{"formula": "CuNaH₂S₂", "sg": "C2, monoclinic", "xc": "PBE", "hole mass (harmonic mean over directions) [m_e]": 2.103}
{"formula": "Bi2ScAlO6", "sg": "P4/mmm", "case": "at 10 GPa", "xc": "PBEsol", "remark": "doubtful", "hole mass (harmonic mean over directions) [m_e]": 1.275}
{"formula": "ordered ScGa₀.₅Al₀.₅O₃", "sg": "R3, rhombohedral", "xc": "PBEsol", "remark": "doubtful", "hole mass (harmonic mean over directions) [m_e]": 1.971}
{"formula": "ordered Mg₀.₂₅Zn₀.₇₅O", "sg": "R3m, rhombohedral", "xc": "PBE", "hole mass (harmonic mean over directions) [m_e]": 0.578}
{"formula": "ZnSnMg₆Se₈", "sg": "C2/m, monoclinic", "xc": "GLLB-SC", "hole mass (harmonic mean over directions) [m_e]": 0.624}
{"formula": "AlB₂N₃", "sg": "Fmm2, orthorhombic", "xc": "rVV10", "hole mass (harmonic mean over directions) [m_e]": 1.149}
{"formula": "CdPbSSe", "sg": "R3m", "case": "+1% biaxial strain in the (11-20) plane", "xc": "PBEsol", "hole mass (harmonic mean over directions) [m_e]": 0.412, "energy relative to the unstrained cell [meV/atom]": 1.259, "mean in-plane stress, positive in tension [GPa]": 0.933}
{"formula": "Sc3InN4", "sg": "C2/m", "xc": "PBE", "hole mass (harmonic mean over directions) [m_e]": 0.591}
{"formula": "ordered Sn₀.₅Si₀.₅O₂", "sg": "I4̄, tetragonal", "case": "+0.5% biaxial strain in the (110) plane", "xc": "PBE+D3(BJ)", "remark": "doubtful", "hole mass (harmonic mean over directions) [m_e]": 4.579}
{"formula": "LiAgF2", "sg": "R-3m", "case": "-2% uniaxial strain along [1-100]", "xc": "PBE", "remark": "doubtful", "hole mass (harmonic mean over directions) [m_e]": 1.117}
{"formula": "Sc4InN5", "sg": "R-3m", "case": "-2% biaxial strain in the (0001) plane", "xc": "WC", "remark": "doubtful: the gap is so narrow that the bands may be inverted", "hole mass (harmonic mean over directions) [m_e]": 0.378}
{"formula": "TiZrPtS₆", "case": "free-standing 2D crystal, +3% biaxial strain in its plane", "xc": "PBE", "hole mass (harmonic mean over directions) [m_e]": 0.491, "energy relative to the unstrained cell [meV/atom]": 13.70, "mean in-plane stress, positive in tension [N/m]": 2.056}
{"formula": "VNbO₅", "sg": "Cm, monoclinic", "xc": "PBE", "hole mass (harmonic mean over directions) [m_e]": 2.191}
{"formula": "SnHfMg₂O₆", "sg": "P4/mmm, tetragonal", "xc": "PBEsol", "remark": "doubtful", "hole mass (harmonic mean over directions) [m_e]": 1.701}
{"formula": "InAlSb2", "sg": "P3m1", "case": "+2% uniaxial strain along [11-20], other dimensions held", "xc": "GLLB-SC", "hole mass (harmonic mean over directions) [m_e]": 0.115}
{"formula": "AlBN2", "sg": "P-3m1", "xc": "PBEsol+D3", "hole mass (harmonic mean over directions) [m_e]": 2.435}